Computed values

clean (110) surface of tungsten, reaction SiMe2(C2H4CF3)(NMe2) → C7H15F3NSi* + H* (by C-H scission; SiMe2(C2H4CF3)(NMe2) = (dimethylamino)dimethyl(3,3,3-trifluoropropyl)silane), in-plane cell area 1.13 nm²
functional: r2SCAN+rVV10
Bader partial charge on the reacting W atom in the transition-state structure: 0.22 e
Bader partial charge on the reacting C atom in the transition-state structure: -1.01 e
Bader partial charge on the reacting H atom in the transition-state structure: -0.10 e